Calculated properties

| compound | space group | case | functional | remark | result |
|---|---|---|---|---|---|
| ordered CuIn$_{0.5}$Ga$_{0.5}$S$_{2}$ | I$\bar{4}$ | - | hybrid DFT (HSE06) | - | unit-cell edge length a 5.455 Å; c lattice constant 10.87 Å; volumetric mass density 4.515 g/cm³; mean distance to the closest neighbouring atom 2.330 Å; minimum first-shell distance around Cu 2.329 Å; d$_{max}$ from Cu to its first coordination shell 2.348 Å |
| ordered Zn$_{2}$AsI$_{0.5}$Br$_{0.5}$ | I$\bar{4}$ | ε$_{biax}$ = +1.6% in the (100) plane | DFT (r2SCAN) | without LO-TO splitting | ω$_{max}$(Γ) 294 cm-1 |
| Ta2CO | P4/mmm | on the lattice of Zr2CO | MACE-MPA-0 (machine-learned potential) | without LO-TO splitting | ω$_{max}$(Γ) 329 cm-1 |
| VGeP | P4/nmm | - | DFT (PBEsol) | - | heat of formation -0.40 eV/atom |